Computed values

r²SCAN+rVV10 run on bare m-ZrO2(-111) surface, Zn atom (bonded to 3 O of the surface) of the adsorbed product of the step ZnEt* → Zn* + Et* (earlier: ZnEt2 dissociates at its bond to Et), adsorbed at a surface density of 0.75 × 10¹⁴ per cm² (remark: the product may have lower forms) finished: closest Zn–O contact distance to the surface = 1.83 angstrom, Zn-O bond length to surface (max) = 2.12 angstrom, perpendicular height above the outermost heavy atom of the adsorbate-free substrate = 0.6 angstrom
r²SCAN+rVV10 run on ZnO(0001) (wurtzite, hydroxylated, 5.6 bridging OH/nm²), surface Zn atom (bonded to 4 O; 1.3 Å below the adsorbate-free surface's top heavy atom; one of 3 alike) beside the adsorbed product of the step O-H* + InEt3 → O-InEt2* + C2H6, adsorbed at a surface density of 0.92 × 10¹⁴ per cm² (remark: the slab has an unscreened polarization field; the product may have lower forms) finished: smallest bonded Zn–O distance = 1.96 angstrom, longest Zn–O bond = 2.06 angstrom